the reactant complex of the gas-phase protolysis Hf(OH)F3 + H2O → Hf(OH)2F2 + HF (singlet) was studied in ωB97X-D3(BJ), where its interatomic distance R(Hf-F) for the bond cleaved during the reaction equals 1.94 Å, its MBO(Hf–F) for the bond broken during the reaction equals 0.88, its interatomic distance R(H-O) for the bond cleaved during the reaction equals 0.97 Å, its MBO(H–O) for the bond broken during the reaction equals 0.96, its d(Hf–O) for the bond formed by the reaction equals 2.38 Å and its hafnium-oxygen bond order from Mayer analysis for the bond that the reaction forms equals 0.29.